Computed values

| compound | space group | functional | remark | magnetic moment per atom [μB/atom] |
|---|---|---|---|---|
| MnRh2Pd6 | #12 | r²SCAN | not the ground state | 0.8 |